Computed values

cubic InCu$_{2}$Zr (Fm$\bar{3}$m, #225), (110) face, d$_{slab}$ = 6.7 Å
functional: MACE-MPA-0 (machine-learned potential)
surface energy σ: 1.25 J/m^2

trigonal ordered Cs$_{0.5}$K$_{0.5}$ZnAs (P$\bar{3}$m1, #164), (11$\bar{2}$0) face, d$_{slab}$ = 8.4 Å
functional: PET-MAD-S 1.6 (machine-learned potential)
surface energy σ: 0.45 J/m^2

monoclinic Pd$_{5}$Te (C2/m, #12), (010) face, d$_{slab}$ = 7.9 Å
functional: HSEsol
remark: doubtful: it includes the strain energy of another functional's geometry
surface energy σ: 1.55 J/m^2

V5Ru6Si (Cmmm), (010) surface, 12.7 Å film
functional: DFT-PBEsol
surface energy σ: 2.87 J/m^2

orthorhombic CsHO (Pnma, #62), (100) face, d$_{slab}$ = 6.6 Å
functional: SevenNet-l3i5 (machine-learned potential)
surface energy σ: 0.14 J/m^2

Fr4OCl2 (I4/mmm), (100) surface, 5.8 Å film
functional: PET-MAD-S 1.6 (machine-learned potential)
surface energy σ: 0.06 J/m^2

Ga4AlAs4Sb (R3m), (11-20) surface, 4.1 Å film
functional: DFT (LDA)
remark: doubtful: it includes the strain energy of another functional's geometry
surface energy σ: 0.64 J/m^2

BaSrCu2Si2 (P-3m1), (11-20) surface, 8.2 Å film
functional: SG4
remark: doubtful: it includes the strain energy of another functional's geometry
surface energy σ: 0.97 J/m^2

monoclinic Ge$_{2}$SbTe$_{4}$ (C2/m, #12), (110) face, d$_{slab}$ = 7.8 Å
functional: DFT-r2SCAN
surface energy σ: 0.19 J/m^2

monoclinic Al$_{5}$Co$_{2}$Rh$_{2}$Ru (Cm, #8), (010) face, d$_{slab}$ = 8.2 Å
functional: PET-OMat-S (machine-learned potential)
surface energy σ: 2.06 J/m^2

tetragonal SnNi$_{6}$TeSe (I4mm, #107), (100) face, d$_{slab}$ = 3.7 Å
functional: DFT (LDA)
remark: doubtful: it includes the strain energy of another functional's geometry
surface energy σ: 1.53 J/m^2

MnCo5 (P4/mmm), (101) surface, 11.9 Å film
functional: MEAM (force field)
surface energy σ: 1.95 J/m^2

rhombohedral LaRbSe$_{2}$ (R$\bar{3}$m, #166), (11$\bar{2}$0) face, d$_{slab}$ = 8.8 Å
functional: DFT-HSE06
surface energy σ: 0.53 J/m^2

LaRhSn3 (I4mm), (100) surface, 9.5 Å film
functional: r2SCAN+D3(BJ)-ATM+SOC
remark: doubtful: it includes the strain energy of another functional's geometry
surface energy σ: 0.95 J/m^2

monoclinic TlKS (P2$_{1}$/m, #11), (100) face, d$_{slab}$ = 11.1 Å
functional: vdW-DF3-opt1
remark: doubtful: it includes the strain energy of another functional's geometry
surface energy σ: 0.26 J/m^2

trigonal Al$_{2}$Ga$_{3}$Y (P$\bar{3}$m1, #164), (10$\bar{1}$0) face, d$_{slab}$ = 3.9 Å
functional: DFT-PBEsol
surface energy σ: 1.20 J/m^2